MoSi₂ (space group I4/mmm), antisite Mo on the Si sublattice / r2SCAN + dilute-defect thermodynamics with r2SCAN vibrations (remark: not checked against measurements; may not be converged with the cell's size) / log₁₀ of the thermal-equilibrium defect concentration per lattice site at 400 °C at exact stoichiometry: -35.3 / log10 of the equilibrium defect concentration per lattice site at 400 °C with 0.2 at.% excess Mo: -2.7 / log10 of the equilibrium defect concentration per lattice site at 400 °C with 0.2 at.% excess Si: -57.4
amorphous Ga-Zn oxide (Ga:Zn = 5:1), Ga atom (bonded to 4 O; 3.99 Å from the defect) at an O vacancy with one H 2.0 Å away (charge -1; as H on metal; the missing O was bonded to 3 Ga; the metals nearest to the vacant site are Ga at 1.2 Å, Ga at 1.5 Å, Ga at 2.9 Å, Ga at 3.3 Å and Ga at 3.5 Å) / r2SCAN (remark: not checked against measurements; a learned potential made the glass; metals trap two of the electrons; includes a lasting rearrangement of the glass; without the cell's charged background, about 0.2 eV higher per unit of positive charge; with the core hole its sign may differ) / Ga 1s binding energy shift in the initial-state approximation, relative to the Ga mean in the pristine film: 0.46 eV / initial-state contribution to the Ga 1s binding energy shift, referenced to the same atom with no defect present: 0.06 eV
Si-O bond breaking by HF(aq) in SiO₂ modeled as a Si(OH)F₂-OSiH₃ cluster, 1 extra explicit H2O, etchant concentration 1 mol/L, stepwise via adduct / ωB97M-V/SMD//B3LYP-D4 (remark: this method missed its lab check) / ΔE‡_elec(gas) contribution to ΔG‡ (25 °C): 36.5 kJ/mol / continuum solvation contribution to ΔG‡ at 25 °C: -42.9 kJ/mol / ZPE part of the Gibbs barrier (25 °C): 9.7 kJ/mol / ΔH_therm contribution to ΔG‡(25 °C): -3.6 kJ/mol / -TΔS term in the Gibbs free energy barrier at 25 °C: 50.6 kJ/mol
GaN, Ga-site In neighboring Ga-site Ge, charge +1, atom: Ge with 4 N at 1.86 to 1.89 Å, part of the defect / r2SCAN / ground-state Bader charge of Ge: 2.03 e
HfZrO₄ (space group Pc), Hf-site Zn, polar orthorhombic phase, Hf and Zr in alternate (001) planes, charge -1, spin 1/2, about C1 symmetry, nucleus: Zn with 6 O at 2.09 to 2.26 Å, part of the defect, 2.09 Å from the atom with the most spin / HSE06 (remark: this charge is never the stable one; the isotropic part lacks core polarization) / ⁶⁷Zn principal hyperfine coupling constant (smallest in magnitude): -13.3 MHz / principal component of A(⁶⁷Zn) with the second-largest absolute value: -14.7 MHz / largest-magnitude principal value of the ⁶⁷Zn hyperfine tensor: -15.5 MHz
amorphous Zr2Al2O7, one Ne atom, at one cell's bottleneck, in a ring of 2 Al, 3 Zr and 5 O atoms, centred 1.5 Å from the nearest atom of the undisturbed glass, closest contact Ne to O 2.22 Å / rev-vdW-DF2 on r2SCAN+rVV10 geometries (remark: not checked against measurements; a learned potential made the glass; bonds of the glass change) / permeation barrier (highest point on the lowest-barrier path through the glass, relative to the free gas): 3.56 eV / diffusion barrier (highest point on the lowest-barrier path through the glass, relative to the lowest-energy site): 2.41 eV
third transition state in the aqueous cleavage of the Ge-Ge bond of Ge(OH)3-GeH3 (a cluster model of germanium) by acid hydrolysis with H3O⁺, 3 further explicit waters, etchant at 1 mol/L, associative path; at this point: 2 H transfers / B3LYP-D4/C-PCM / distance between the central Ge and the leaving Ge: 4.102 Å / absolute value of the imaginary frequency: 799 1/cm
rearranged form of bare C54-TiSi2(001), after adsorbing 7.7 I per nm², reaction HI(g) → I(surface) + 1/2 H2(g), 1.57 nm² cell / r2SCAN+rVV10 (remark: not checked against measurements; a rebuilt layer, which a real surface needn't reach) / mean ΔE_rxn from zero up to this coverage: -1.57 eV
amorphous indium gallium zinc oxide with an atomic ratio of In:Ga:Zn = 2:1:3, In atom (bonded to 6 O; 3.90 Å from the defect) at an O vacancy (charge +2; the missing O was bonded to 1 In and 3 Zn; nearest metals Zn at 1.9 Å, Zn at 2.1 Å, In at 2.5 Å, Zn at 2.6 Å and Zn at 3.1 Å) / LAK on r2SCAN geometries (remark: such values missed their lab check, which had only other elements; a learned potential made the glass) / nuclear quadrupole interaction constant C_Q(¹¹⁵In): -180 MHz
CrF₃ (bulk) (space group R-3c), etch reaction CrF3(s) + 3 Hhfac(g) → Cr(hfac)3(g) + 3 HF(g) / ωB97M-V//r2SCAN+rVV10 (remark: only r2SCAN+rVV10 has a lab check's verdict) / ΔE_overall per atom removed: 0.97 eV
amorphous indium gallium zinc oxide with an atomic ratio of In:Ga:Zn = 3:1:2, O atom (bonded to 1 In, 1 Ga and 2 Zn; 2.70 Å from the defect) at interstitial H (charge -1; as a hydroxyl; nearest metals Ga at 2.3 Å, Zn at 2.5 Å, In at 2.6 Å, In at 2.8 Å and Zn at 2.8 Å) / r2SCAN (remark: not checked against measurements; a learned potential made the glass; it may ionize in a larger cell; metals trap two of the electrons, and in HSE06 such forms are almost never as stable as charge +1; without the cell's charged background, about 0.2 eV higher per unit of positive charge; with the core hole its sign may differ) / O 1s binding energy shift in the initial-state approximation, relative to the O mean in the pristine film: 0.58 eV / initial-state contribution to the O 1s binding energy shift, referenced to the same atom with no defect present: -0.01 eV
a shorted capacitor of tetragonal (P4mm) PbZr0.5Ti0.5O3 (001) between O-ended RuO2(101) electrodes, 11 cation planes thick, ending in (Zr,Ti)O2, ordered alloy, rutile RuO2 strained to fit the film, abrupt single-domain model / TASK on r2SCAN+rVV10 geometries (remark: the same calculation in HSE06 missed its lab check; the electrode is strained by up to 5.5%; an electrode reconstructed; sensitive to spin) / electron Schottky barrier height with polarization pointing away from the interface: 2.74 eV / n-type SBH (polarization into the interface): 1.37 eV / hole barrier Φh at the interface with negative bound polarization charge: 0.70 eV / p-type Schottky barrier with polarisation pointing towards the interface: 2.07 eV
third intermediate (INT3) in the aqueous hydrolysis of the Si-O bond of Si(OH)₂F-OSi(OH)₃, a cluster model of SiO₂, 4 further explicit waters, in pure water, associative path; at this point: adduct / B3LYP-D4/C-PCM / Si–O_LG distance (LG: leaving group): 1.890 Å
the aqueous cleavage of the Ge-Ge bond of GeH2-Ge on an edge of a ten-atom cage cut from germanium and capped with H, as on a (100) face (a cluster model of germanium) by F⁻, 3 further explicit waters, etchant at 1 mol/L, direct path with no adduct / ωB97M-V/C-PCM//B3LYP-D4 (remark: this method missed its lab check; no saddle was found, so a constrained structure stands in for it) / free energy ΔG at 25 °C of the first activated complex, in which Ge-F forms as Ge-Ge breaks, taking the separated reactants as zero: 127.1 kJ/mol / Gibbs free energy change ΔG on going from the separated reactants to the second TS (Ge–O bond formation) at 25 °C: 136.9 kJ/mol
ZrN (space group Fm-3m), Br migration by the interstitial mechanism, at rest Br takes a site of N and pushes that atom out, at the highest saddle for diffusion in three dimensions, Br next to 4 N and 4 Zr, host N displaced off the lattice sites / r2SCAN / net Bader charge of bromine: -0.62 e / Bader atomic volume of bromine: 16.0 Å3
beta-Si₃N₄, Si-site Hf neighboring Si-site C, charge -3, spin 1/2, about C1 symmetry, nucleus: Si with 4 N at 1.70 to 1.74 Å, 2.6 Å from the atom with the most spin / HSE06 / spin density integrated over the atom's Voronoi cell: 0.021 electrons / l = 0 projected spin population in the atom's PAW sphere: 0.010 electrons / l = 1 component of the spin population in the atom's PAW sphere: 0.010 electrons / d-projected spin magnetization within the atom's PAW sphere: 0.002 electrons
AlN, Al-site W, charge +1, spin 1, about C3v symmetry, nucleus: W with 5 N at 1.97 to 2.72 Å, part of the defect and with the most spin / DD-PBE0 on HSE06 geometries / spin density integrated over the atom's Voronoi cell: 1.446 electrons
α-cristobalite SiO₂(101) with a single-silanol density of 4.9 nm⁻², reaction Zn-O-H* + LaCp3 → Zn-O-La(C5H5)2* + CpH (next cycle's ligand exchange; following O-H* + ZnMe2 → O-ZnMe* + CH4 and then O-ZnMe* + H2O → O-Zn(OH)* + CH4; the grafted Zn is bonded to one O and one OH of the surface), A_cell = 1.63 nm² / r2SCAN+rVV10 (remark: this method missed its lab check on barriers; other bonds change too) / forward barrier from the adsorbed state: 0.39 eV / ΔETS (vs. separated reactants): -1.26 eV / reverse energy barrier from the product state before desorption: 0.54 eV / overall ΔE‡ including the desorption step (greatest rise from any state to any that follows it): 0.79 eV
Cu(P(CH3)3)Cp adsorbed on Al-terminated θ-CuAl2(001) precovered with 3.3 (Cp) per nm², slab cell with a surface area of 1.83 nm² / RPBE//rev-vdW-DF2 (remark: the same calculation in rev-vdW-DF2 missed its lab check on clean surfaces; the search may have missed a lower arrangement of the layer) / formation energy (against Cu(P(CH3)3)Cp(g)): 0.49 eV
the aqueous cleavage of the Hf-O bond of Hf(OH)3-OHf(OH)3 (a cluster model of HfO2) by F⁻, 4 further explicit waters, etchant at 1 mol/L, a path on which the metal first binds the new group / ωB97M-V/SMD//B3LYP-D4 (remark: this method missed its lab check; the change with temperature is unreliable; the metal has fewer neighbors than in many solids, so may react far more easily than its film; the metal may hold too few waters; ωB97M-V's barriers on metals are below measured ones; forms with a further bridge, which can be much lower, were left out) / ΔG‡ at 80 °C (maximum rise in G from the reactants or any prior minimum): 58.5 kJ/mol / lg(k/s⁻¹) per bond from Eyring theory at 80 °C and c(etchant) = 1 mol/L: 4.2
otherwise clean Si(001)(2×1), reaction Br* + H* → HBr(g) (recombinative desorption) at facing atoms of two dimer rows (Si-Br and Ge-H), A_cell = 2.36 nm² / HSE06-D3(BJ)//r2SCAN+rVV10 (remark: r2SCAN+rVV10 missed its lab check on barriers; a state with two lone dangling bonds may have a lower, spin-polarized form; no saddle was found) / energy barrier: 2.33 eV
the aqueous cleavage of the Si-N bond of SiF3-NHBH2 (a cluster model of SiBN) by water (helped by H3PO4), 3 further explicit waters, etchant at 1 mol/L, associative path / ωB97M-V/SMD//B3LYP-D4 (remark: this method missed its lab check; no saddle was found, so a constrained structure stands in for it) / TS1 electronic energy relative to the free reactants (Si-O bond forms): -9.4 kJ/mol
RuO₂ (space group P4₂/mnm), S trapped at a vacancy of O / RPBE on rescaled r2SCAN geometries (remark: not checked against measurements; run without spin, though r2SCAN would give the crystal moments) / log₁₀ cv for 50% S trapping at 100 °C (cv in vacancies per host atom): -58.8 / log₁₀ cv for 50% S trapping at 400 °C (cv in vacancies per host atom): -32.8 / log₁₀ cv for 50% S trapping at 800 °C (cv in vacancies per host atom): -20.7
gaseous Y(iPr)Cl2, name: dichloro(isopropyl)yttrium / ωB97M-V//ωB97X-D3(BJ) / Y 5s contribution to the orbital occupied by the extra electron at the optimized anion geometry: 40 % / Y 4d contribution to the orbital occupied by the extra electron at the optimized anion geometry: 30 % / fraction of the excess-electron orbital not spanned by the occupied free-atom shells at the anion equilibrium geometry: 24 % / RMS radius of the excess-electron orbital in the relaxed anion: 2.3 Å